{"compound": "CuZr2", "space_group": "I4/mcm", "method": "DFT (PBEsol)", "ρel-ph (T = 300 K, lowest-resistivity direction) [μΩ cm]": 82.78, "ratio of the resistivity along the least conductive direction to that along the most conductive": 1.53, "phonon-limited electrical resistivity at 77 K from the Ziman formula [μΩ cm]": 20.93, "phonon-limited temperature coefficient of resistivity α (300 K) [% per K]": 0.35, "Drude scattering time τ at 300 K [fs]": 3.3, "plasma frequency (PBEsol) [eV]": 3.74}